Compound, Space group, System, Method, Remark, Typical distance from B to the nearest B [Å], Typical distance from B to the nearest Cu [Å], Typical distance from B to the nearest Al [Å], Typical distance from Cu to the nearest Cu [Å], Typical distance from Cu to the nearest Al [Å], Typical distance from Al to the nearest Al [Å]
CuAl2, I4/mcm, "randomly distributed B interstitials, 6.2 per 100 lattice sites", PBEsol, the interstitials may not be on their most stable site, 3.61, 2.25, 2.09, 2.44, 2.50, 2.72